Compound; Space group; Functional; Theoretical SOC-corrected minimum direct gap [eV]
SbAsSe3; P21/m; r2SCAN+rVV10; 0.51
RbKAuI (rubidium potassium gold iodide); R3m; r2SCAN+rVV10; 3.09
Cs2HgBe2I6; P-1; r2SCAN+rVV10; 3.81
Mg4SiTe6; Cc; r2SCAN+rVV10; 0.97